compound, symmetry, system, functional, remark, electron affinity [eV]
orthorhombic MgCdO2, Pmmn, "(010) face, 4.5 Å thick", MS0, -, 3.3
monoclinic Ga2AlAsTe3, Cm, "(010) face, 10.2 Å thick", HSE06, -, 4.0
triclinic BaSiTe3, P-1, "(100) face, 22.6 Å thick", PBEsol, -, 3.4
CaLaPTe, R3m, "(11-20) surface, 19.5 Å film", r2SCAN, -, 3.1
elpasolite-type Cs2NaAlF6, -, "(110) face, 6.1 Å thick", HSE06, -, 1.3
triclinic YAsS4, P-1, "2D sheet, 2L", HLE17, -, 6.2
Cd2ZnSeTe2, Cm, "(010) surface, 4.4 Å film", PBEsol, -, 3.4
Ba2Zn2PAsO, Cm, "(010) surface, 4.0 Å film", PBEsol, -, 2.5
N2SI2, P21/c, "sheet, 1 layer", HSE06+D3(BJ), -, 3.4
ilmenite-type ZnTiO3, R-3, "(10-11) surface, 16.7 Å film", r2SCAN, -, 3.7
tetragonal CsCuF3, P4/mbm, "(100) face, 6.4 Å thick", r2SCAN, -, 5.3
tetragonal zirconium titanate, P-42_1m, "(100) face, 9.4 Å thick", LDA, -, 4.8
Ba2Cu2O3, -, "(100)-cut slab, thickness ≈ 13 Å, indices referred to the ordered cell, Ca substituted for the outermost Ba", PBEsol, -, 2.5
scandium(III) selenide, -, 2D sheet, r2SCAN+rVV10, -, 4.9
monoclinic Y2OS2, P2_1/c, "(001) face, 6.7 Å thick", HSE03, -, 3.2
monoclinic Mo2SSeTe2, Cm, "2D sheet, 4L", HSE06+D3, doubtful, 4.2